DFT results

HSE predicts that Rb3Li2UBr9 (rubidium lithium uranium bromide) (P-3m1) has a maximum magnitude of the atomic-sphere moment μ(U) of 1.94 Bohr magnetons.
r²SCAN gives Zr3RhAl3 intermetallic (Cmcm) a 400–700 nm absorption cross section per volume of a sphere in water in the small-particle limit of 17 μm²/μm³ and a 700–1350 nm absorption cross section per volume of a sphere in water in the small-particle limit of 5.4 μm²/μm³.
r2SCAN+U gives RbK2Ni2F7 (rubidium potassium nickel fluoride) (I4/mmm) a formation energy per atom of -2.7 eV/atom.
r²SCAN predicts that MgHf2Ni9 intermetallic (P4/mmm) has a G of 91.8 GPa, a Young's modulus of 235 GPa, a Poisson's coefficient ν of 0.28, a crystal density of 10.2 g/cc, a K of 180 GPa and a universal anisotropy of 0.48.